Calculated properties

formula, symmetry, method, electron-electron repulsion parameter μ
AlTi2V2N3, P63/mmc, a calculation of the electrons' pair interaction (RPA screening on LDA's bands), 0.36
Ti3Ge, No. 82, a calculation of the electrons' pair interaction (RPA screening on LDA's bands), 0.38